Calculated properties

| crystal | space group | system | functional | remark | result |
|---|---|---|---|---|---|
| bare Rh(111) surface | - | F atom (bonded to 3 Rh of the surface; one of 2 alike) of reacted NF3 (split into N (on Rh) and 3 × F (on Rh)), surface coverage 1.01 nm⁻² | RPBE ΔSCF on r2SCAN+rVV10 geometries | not checked against measurements; other products may be lower | F 1s core-electron binding energy shift (ΔCEBE) relative to F bound to N in an isolated NF3 molecule once the adsorbate-free substrate's work function is added -6.95 eV |
| Mg filling a single Ni vacancy 0.7 Å beneath the δ-Ni2Si(100) surface with Ni termination | - | off-site relaxation of Mg, indices for a cell with b < a < c | rev-vdW-DF2 | - | perpendicular height of magnesium measured from the outermost atoms of the clean surface 0.60 Å; deviation of the magnesium atom from the regular lattice position 1.28 Å; closest magnesium–nickel contact distance 2.59 Å; closest magnesium–silicon contact distance 2.60 Å; Bader charge of the magnesium atom 1.29 e; greatest distance moved by a host atom 0.18 Å |
| potassium interstitial in amorphous hydrogenated silicon, 10 at.% hydrogen | - | q = +1 e, Fermi level in mid-gap, arithmetic mean over the global-minimum sites of the cells | r²SCAN | not checked against measurements; a learned potential made the glass; the glass settled further in some cells | incorporation energy with respect to bulk K -1.42 eV; dissolution energy with respect to a free K atom -2.27 eV |
| dissociative ionization of gas-phase GeBr2I by electron impact to give GeBr2⁺ + I + 2e⁻ | - | - | CCSD(T)//ωB97X-D3(BJ) | not checked against measurements | 0 K thermochemical limit for the reaction 10.47 eV |
| Pt(CH2)(CH3)(ads) → Pt(CH3)(ads) + CH2(ads) on Pt(111) | - | - | r2SCAN+rVV10//rev-vdW-DF2 | this method puts whole depositions too far uphill | energy change of the surface reaction, each species adsorbed on its own 0.35 eV |
| amorphous InGaZnO4 | - | Ga atom (bonded to 4 O; 3.74 Å from the defect) at interstitial H (charge -1; as H on metal; nearest metals Zn at 1.7 Å, Zn at 1.7 Å, In at 2.6 Å, Ga at 3.3 Å and Zn at 3.3 Å) | r²SCAN | such values missed their lab check; a learned potential made the glass; usually not the lowest form at this charge | ⁷¹Ga quadrupole coupling constant (C_Q) 8.5 MHz; η (EFG) 0.82 |
| the gas-phase insertion WCl5 + SiH2 → W(SiH2Cl)Cl4 | - | - | ωB97X-D3(BJ) | the bond is only partly broken in the product | ΔS of reaction at 1 bar and 298 K -155.0 J/(mol K); zero-point energy correction to the reaction enthalpy 18.0 kJ/mol |
| Co(PF3)4 adsorbed on the Co/Si-terminated CoSi(100) surface | - | - | optB88-vdW//rev-vdW-DF2 | the same calculation in rev-vdW-DF2 missed its lab check; some starts fell apart, so it may be short-lived | formation energy taking Co(s), HF(g), PH3(g) and H2(g) as the reference states -9.07 eV |
| Ga2NiSc | Cmcm, orthorhombic | geometry optimized at the r²SCAN level, axis convention a < c < b | r²SCAN | - | G/A (ballistic) across (111) 0.538 ×10¹⁵ S/m² |
| 4-layer WSe2 slab with the stacking sequence AbA CaC BcB CbC | - | stacking order: bottom → top, anions: uppercase | rev-vdW-DF2 | not checked against measurements | average electrostatic potential at the atoms of layer 2 relative to those of layer 1 (layers numbered from the bottom) 62.1 mV; average electrostatic potential at the atoms of layer 3 relative to those of layer 2 (layers numbered from the bottom) 52.6 mV; average electrostatic potential at the atoms of layer 4 relative to those of layer 3 (layers numbered from the bottom) -9.2 mV |
| B3 aluminum antimonide | - | P incorporated on the Sb sublattice (P_Sb), neutral charge state, defect density 1×10²⁰ cm⁻³ | PBEsol (partly with r2SCAN force constants) + T-matrix and Boltzmann transport | the same calculation in r2SCAN missed its lab check | phonon thermal conductivity at 300 K with mean free paths limited to 20 nm by boundary scattering 3.81 W/(m·K); phonon thermal conductivity at 300 K with mean free paths limited to 100 nm by boundary scattering 7.69 W/(m·K); phonon thermal conductivity at 300 K with mean free paths limited to 1000 nm by boundary scattering 15.3 W/(m·K) |
| MoAl5 | R-3c, rhombohedral | J ∥ [1-100] on (11-20), single crystal, Fuchs-Sondheimer-type diffuse surfaces with p = 0 | r2SCAN + a Boltzmann size-effect model | not checked against measurements; its bulk resistivity comes from a calculation that missed its lab check | square-wire resistivity at 295 K and 5 nm linewidth 69.3 μΩ cm; square-wire resistivity at 295 K and 10 nm linewidth 44.7 μΩ cm; square-wire resistivity at 295 K and 20 nm linewidth 32.1 μΩ cm |
| amorphous In-Ga-O with In:Ga = 3:1 | - | 14 O atoms (those within 4 Å of the defect) at interstitial H (charge -1; as H on metal; nearest metals In at 1.8 Å, In at 1.9 Å, Ga at 2.8 Å, Ga at 3.2 Å and In at 3.5 Å) | r²SCAN | not checked against measurements; a learned potential made the glass; usually not the lowest form at this charge; without the cell's charged background, about 0.2 eV higher per unit of positive charge | mean O 1s ΔBE (initial state, same atoms, defective minus defect-free) -0.13 eV |
| the gas-phase reaction WH2Cp2 → WCp2 + H2 | - | - | ωB97M(2)//PBE0-D3(BJ) | not checked against measurements | enthalpy change for the reaction at 298 K 196.6 kJ/mol |
| Si(111) with one H bonded to every outermost Si atom | - | etch step (*Si)GeH3 + HF(g) → *SiH + GeH3F(g) (HF breaking the last Ge-Si back bond), surface unit cell of 1.15 nm² | transition-state theory on RPBE//r2SCAN+rVV10 | r2SCAN+rVV10 missed its lab check on barriers | base-10 logarithm of the forward rate per unoccupied site in s⁻¹, from the gas at 1 Torr, 25 °C -28.0; base-10 logarithm of the forward rate per unoccupied site in s⁻¹, from the gas at 1 Torr, 250 °C -14.8; base-10 logarithm of the forward rate per unoccupied site in s⁻¹, from the gas at 1 Torr, 600 °C -7.6 |
| Al(CH3CH(CH3)O)Cl2* → Al(CH3CH(CH3)O)Cl* + Cl* on the Al-terminated γ-TiAl(110) surface | - | - | harmonic transition-state theory on RPBE//rev-vdW-DF2 | - | lg(k_fwd/s⁻¹) at 200 °C 9.9; lg(k_fwd/s⁻¹) at 300 °C 10.5; lg(k_fwd/s⁻¹) at 400 °C 10.8; log10 kb (s⁻¹ per site, unit coverages) at 300 °C 11.9; log10 of the reaction probability per gas-surface collision at 300 °C 0.0 |
| the second transition state in the aqueous cleavage of the Si-N bond of Si(OSiH3)(NH2)2-NHSiH3 (a cluster model of silicon oxynitride) by H3PO4 | - | 3 further explicit waters, etchant at 1 mol/L, associative path; at this point: H transfer | B3LYP-D4/C-PCM | - | r(Si–N_leaving) 1.734 Å; magnitude of the imaginary frequency ν‡ 331 cm-1 |
| an O vacancy near the interface of HfO2/SiO2 on Si(001) | - | 4.5 Å into the amorphous HfO2 from interface 2, the first interface of SiO2 with HfO2, at a site bonded to 3 Hf | TASK | one site in one model; shallow levels aren't counted; a lower structure may be missing | equilibrium charge state for any Fermi level position in the Si gap 2 e |
| boron nitride | F-43m, cubic | under uniaxial tension along [111], all other stress components relaxed | r²SCAN | - | volumetric strain at a tensile strain of 10% 8.5 %; volumetric strain at a tensile strain of 10.6% 9.1 %; volumetric strain at a tensile strain of 11.2% 9.5 %; volumetric strain at a tensile strain of 12.5% 10.3 % |
| Zr(NEtMe)4 adsorbed on bare anatase TiO2(101) | - | coverage 0.52 × 10¹⁴ cm⁻², molecular state | rev-vdW-DF2//r2SCAN+rVV10 | not checked against measurements; partly dissociated, with a bond stretched by over 18% | E_ads (negative for stable adsorption) -2.53 eV |
| TiC | Fm-3m | Au migration by the interstitial mechanism | PBEsol on r2SCAN geometries | not checked against measurements | 3D migration barrier 4.44 eV; formation energy of the highest transition state for Au migration, referenced to bulk Au 11.86 eV; ΔE (true interstitial − most stable form, on a host atom's site) 4.13 eV; activation energy for migration as a true interstitial, with no stop on a host atom's site 0.68 eV |
| oxygen vacancy in amorphous Ga2O3 | - | independent structural model 7 with 180 atoms | HSE06 (relaxed in HSE06) | a learned potential made the glass; not checked against measurements; corrected for the glass's own relaxation | activation energy for long-range migration out of the deepest trap site, charge +2 1.63 eV |
| the aqueous equilibrium [TaF4(OH)(H2O)] ⇌ [TaF4(OH)2]⁻ + H⁺ | - | - | PBE0-D3(BJ)/SMD//B3LYP-D4 with no outer waters and a literature proton hydration energy | the same calculation in ωB97M-V/SMD missed its lab check; the method's mean absolute error on like measurements is 4.1 log units | ionisation constant pKa at 25 °C -1.4 |
| titanium trialuminide | I4/mmm, tetragonal | Al–Ti vacancy pair, D0₂₂ phase | r²SCAN | this method missed its lab check on diffusion in compounds; uses lower magnetic states in which it wasn't relaxed | migration barrier in the basal plane 1.43 eV; activation enthalpy of diffusion perpendicular to c, ΔHf + ΔHm, at stoichiometry and 300 °C 4.88 eV |